Calculated properties

1. monoclinic Y₂MgF₈ in C2/m, monoclinic: r²SCAN energy of formation -4.3 eV/atom
2. tetragonal LiPbWF₈ in I-4, tetragonal: r2SCAN+U energy of formation -2.8 eV/atom
3. monoclinic K₃Mg₂AsO₆ in C2/m, monoclinic: r²SCAN energy of formation -2.0 eV/atom
4. orthorhombic Nb₄NiC₂ in Cmcm, orthorhombic: r²SCAN energy of formation -0.5 eV/atom
5. orthorhombic Hf₂NbGe₆ in C222, orthorhombic: r²SCAN energy of formation -0.4 eV/atom
6. tetragonal LaNi₂BiSb in P4/nmm, tetragonal: r²SCAN energy of formation -0.6 eV/atom
7. tetragonal ordered Mg₀.₂Zn₀.₈Pt in P4/mmm, tetragonal: r²SCAN energy of formation -0.7 eV/atom
8. C14H28CoN2O12 in P-1: r2SCAN+U+rVV10 energy of formation -0.6 eV/atom
9. trigonal YCu₂P₂ in P-3m1, trigonal: r²SCAN energy of formation -0.8 eV/atom
10. NaDyCu2F8 in I422: r²SCAN energy of formation -2.9 eV/atom
11. CaAg2Sn in Fm-3m: r²SCAN energy of formation -0.3 eV/atom
12. Pd8AlGe2 in C2/m: r²SCAN energy of formation -0.5 eV/atom
13. orthorhombic Mg₃IrGa in Pmmn, orthorhombic: r²SCAN energy of formation -0.3 eV/atom
14. monoclinic Mg₃Zn₄Al₂ in C2/m, monoclinic: r²SCAN energy of formation 0.0 eV/atom
15. monoclinic Sc₄V₂Ge₃C₃ in C2/c, monoclinic: r²SCAN energy of formation -0.7 eV/atom
16. trigonal BaTiIrO₆ in P312, trigonal: r²SCAN energy of formation -2.2 eV/atom
17. trigonal CmSiBO₅ in P3₁, trigonal: r²SCAN energy of formation -3.1 eV/atom
18. monoclinic In₂Ga₃Bi₂ in C2/m, monoclinic: r2SCAN+rVV10 energy of formation 0.1 eV/atom
19. orthorhombic Ag₆SnSb in Pmm2, orthorhombic: r²SCAN energy of formation 0.0 eV/atom
20. tetragonal SrPtGe₃ in I4mm, tetragonal: r²SCAN energy of formation -0.7 eV/atom
21. monoclinic Na₃Pm₂BiSe₆ in C2/m, monoclinic: r2SCAN+rVV10 energy of formation -1.6 eV/atom
22. SrMg5Al2 in Immm: r²SCAN energy of formation -0.1 eV/atom
23. Ti2CrMn5B2 in P4/mbm: r²SCAN energy of formation -0.3 eV/atom
24. Mg2Co3As in R-3m: r²SCAN energy of formation -0.1 eV/atom
25. cubic HfCo₄In in F-43m, cubic: r²SCAN energy of formation -0.2 eV/atom
26. rhombohedral Ti₄Co₃Pd in R-3m, rhombohedral: r²SCAN energy of formation -0.4 eV/atom
27. cubic Zr₃Ni₆Al₂ in Im-3m, cubic: r²SCAN energy of formation -0.6 eV/atom
28. orthorhombic Sr₃IrIn in Pmmn, orthorhombic: r²SCAN energy of formation -0.3 eV/atom
29. tetragonal Mg₂TaPt₉ in P4/mmm, tetragonal: r²SCAN energy of formation -0.7 eV/atom
30. hexagonal Sc₃NiAl₃Ge₂ in P-62m, hexagonal: r²SCAN energy of formation -0.8 eV/atom
31. monoclinic Fr₂Tl₃F₅ in C2/m, monoclinic: r²SCAN energy of formation -2.2 eV/atom
32. rhombohedral InSbTe₂ in R-3m, rhombohedral: r2SCAN+rVV10 energy of formation -0.2 eV/atom